DFT results

tetragonal HfOS [I4/m, tetragonal], carriers: electrons by HSE06 with spin-orbit coupling where it matters, at 300 K => density-of-states mass of the electrons in HSE06 1.73 mₑ
CaO2 [C2/c], (10-1) surface by r²SCAN => ionization energy 5.01 eV
monoclinic K<sub>8</sub>Ba<sub>7</sub>Cu<sub>8</sub>O<sub>15</sub> [Pm, monoclinic] by r2SCAN+U => density 4.50 g/cm³, energy above competing phases 9 meV/atom
SrC6F [P-6m2] by r²SCAN => spin polarisation of the current, negative for the minority spin 0.00 %
YNiZnSi2 [I-4m2], (112) surface, no spin by r²SCAN => surface energy 1.45 J/m²
HfTi2B6 [P6/mmm] by r2SCAN+rVV10 => volume 8.9 Å³ per atom
monoclinic Cs<sub>3</sub>AsTe<sub>3</sub> [P2<sub>1</sub>/m, monoclinic] by r2SCAN+rVV10 => shear modulus 6 GPa, Young's modulus 15 GPa
monoclinic Ba<sub>7</sub>Mn<sub>4</sub>O<sub>15</sub> [P2<sub>1</sub>/c, monoclinic] by r2SCAN+U => formation energy -2.65 eV per atom
Ge₄NbWN₈ [Pmma, #51] by r²SCAN => width of the clear window above the lowest plasmon 1.51 eV, width of the hyperbolic range of photon energy 0.32 eV, chroma C* 3, lightness L* 55, redness a* 2, yellowness b* -2
CsLaNi3Hf2Te6 [P31m], temperature: 300 by Boltzmann equation in PET-MAD, on a structure that the potential relaxed and DFT didn't => share of the lattice thermal conductivity that is tunnelling between modes at 300 K by the Boltzmann equation in a learned potential 19.43 %, share of the heat-carrying phonons' scattering that is by four-phonon collisions at 300 K by the Boltzmann equation in a learned potential 7.4 %, free path beyond which half of the heat is carried at 300 K by the Boltzmann equation in a learned potential 6.0 nm, lattice thermal conductivity along a at 300 K by the Boltzmann equation in a learned potential 0.77 W/(m K), lattice thermal conductivity along b at 300 K by the Boltzmann equation in a learned potential 0.77 W/(m K), lattice thermal conductivity along c at 300 K by the Boltzmann equation in a learned potential 0.08 W/(m K)
tetragonal Ba<sub>7</sub>Cd<sub>2</sub>Zn<sub>4</sub>Hf<sub>4</sub>O<sub>21</sub> [I-4m2, tetragonal], temperature: 300 by Boltzmann equation in PET-MAD, on a structure that the potential relaxed and DFT didn't => share of the lattice thermal conductivity that is tunnelling between modes at 300 K by the Boltzmann equation in a learned potential 23.97 %, share of the heat-carrying phonons' scattering that is by four-phonon collisions at 300 K by the Boltzmann equation in a learned potential 11.0 %, free path beyond which half of the heat is carried at 300 K by the Boltzmann equation in a learned potential 38.0 nm, lattice thermal conductivity along a at 300 K by the Boltzmann equation in a learned potential 1.65 W/(m K), lattice thermal conductivity along b at 300 K by the Boltzmann equation in a learned potential 1.65 W/(m K), lattice thermal conductivity along c at 300 K by the Boltzmann equation in a learned potential 1.50 W/(m K)
monoclinic Tl<sub>2</sub>Ag<sub>2</sub>HgZn<sub>3</sub>As<sub>4</sub>Se<sub>12</sub> [C2, monoclinic] by r²SCAN => shear modulus 14 GPa, Young's modulus 37 GPa